First-principles data

PBEsol run on Au₄Ti (space group I4/m, #87) finished: V/N = 16.5 Å3/atom
r2SCAN run on HgCd3Te4 (space group Amm2) finished: V/N = 35.3 Å3/atom
PBEsol run on La3CoSn (space group Pm-3m), -0.8% biaxial strain in the (111) plane finished: V/N = 28.0 Å3/atom
PBEsol run on HfTiN2 (space group R-3m) (remark: doubtful: it relaxed to a cell whose proportions differ from the given one's by over 8%) finished: V/N = 10.4 Å3/atom